First-principles data

PbVAsO6 (P312); DFT-PBEsol; hole mass (harmonic mean over directions): 0.528 m_e; shear modulus (Hill average): 45.35 GPa; Young's modulus (Hill average): 119.7 GPa; elastic constant C11: 241.5 GPa; elastic constant C12: 129.2 GPa